formula  symmetry  theory  remark  energy of mixing from Ca3NAs and Ca3NP in the Pnma structure [meV/atom]
Ca12N4As3P  Pm  HSE06+D3(BJ)  doubtful: it includes the strain energy of another functional's geometry  1.045
Ca₆N₂AsP  Pmn2₁  HSE06+D3(BJ)  doubtful: it includes the strain energy of another functional's geometry  1.259